Calculated properties

Zr2CuHg (space group P4/mmm) was studied in PET-OMat-S (machine-learned potential), where its volume equals 19 Å³ per atom. Within PET-MAD-S 1.6 (machine-learned potential), CaMo2O5 (space group P21/m) is found to have a volume of 13 Å³ per atom.